Calculated properties

Task: estimate the r2SCAN+rVV10 result for Al1 In1 Li2 Se4 in Pc.
Answer: calculated density 4.01 g/cm³, energy relative to competing phases -1 meV atom⁻¹ and cohesive energy Ec 3.69 eV atom⁻¹

Q: What does HSE give for Ag1 I4 K3 in P-421c?
A: The calculated smallest direct band-gap energy Eg,dir is 4.18 eV.